Simulation summary

When the (001) facet of La-Pd-Sn compound LaPd<sub>4</sub>Sn<sub>2</sub> in P4<sub>2</sub>/mnm (10.6 Å thick film) is calculated with HISS, the DOS within ~0.2 eV of E<sub>F</sub> is 0.601 states/eV per atom.

We ran HSE12s on Ni5Cu in P4/mmm (remark: doubtful: the cells may be in different spin or electronic states, so their differences needn't come from the stated change) and found that its DOS within ~0.2 eV of E<sub>F</sub> is 0.298 states/eV per atom, its spin polarisation in the vicinity of the Fermi level is -32.88 % and its maximum spin magnetic moment on a single atom is 1.199 Bohr magnetons.

When the (11-20) facet of Y-Pd-Zn-Ga compound YPd<sub>2</sub>ZnGa<sub>2</sub> in P-3m1 (6.4 Å thick film) is calculated with PBEsol (remark: doubtful), the DOS within ~0.2 eV of E<sub>F</sub> is 0.550 states/eV per atom.

We ran r2SCAN on the (010) facet of Sc-Pd-Ga compound ScPd<sub>6</sub>Ga<sub>2</sub> in C2/m (4.5 Å thick film) and found that its DOS within ~0.2 eV of E<sub>F</sub> is 0.304 states/eV per atom.

When the (11-20) facet of C<sub>2</sub>SbSc<sub>4</sub>Te in P-6m2 (5.2 Å thick film) is calculated with r2SCAN, the DOS within ~0.2 eV of E<sub>F</sub> is 0.427 states/eV per atom.

When the (110) facet of Hf-Ti-Ag compound HfTiAg<sub>2</sub> in P4mm (7.1 Å thick film) is calculated with HSE06, the DOS within ~0.2 eV of E<sub>F</sub> is 0.686 states/eV per atom.

We ran r2SCAN+D3(BJ) on the (110) facet of Ru-Rh-Al compound Ru<sub>2</sub>RhAl<sub>3</sub> in P4/mmm (4.2 Å thick film) and found that its DOS within ~0.2 eV of E<sub>F</sub> is 0.914 states/eV per atom.

We ran HSE06 on the (11-20) facet of La-Pd-Ag compound La<sub>3</sub>Pd<sub>2</sub>Ag in R-3c (11.5 Å thick film) and found that its DOS within ~0.2 eV of E<sub>F</sub> is 0.755 states/eV per atom.

When a sheet of TaPtSe3Te in Cm (2 layers) is calculated with r2SCAN+SOC, the DOS within ~0.2 eV of E<sub>F</sub> is 0.562 states/eV per atom.

We ran PBEsol on the (110) facet of Ru-Rh-Al compound Ru<sub>3</sub>RhAl<sub>4</sub> in P4/mmm (8.4 Å thick film) and found that its DOS within ~0.2 eV of E<sub>F</sub> is 0.802 states/eV per atom.

We ran LDA on a 2D slab of Mn<sub>2</sub>SSe<sub>2</sub> in R-3m (N = 2 layers) and found that its DOS within ~0.2 eV of E<sub>F</sub> is 0.831 states/eV per atom, its spin polarisation in the vicinity of the Fermi level is 12.08 %, its maximum spin magnetic moment on a single atom is 3.007 Bohr magnetons and its orbital magnetic moment of the most magnetic element is 0.021 Bohr magnetons.

When the (100) facet of Rh-Sn compound Rh<sub>3</sub>Sn in I4/mmm (7.9 Å thick film) is calculated with WC, the DOS within ~0.2 eV of E<sub>F</sub> is 1.029 states/eV per atom.